[HSE06] CeZnMoO6 (P21212): formation energy per atom = -2.24 eV/atom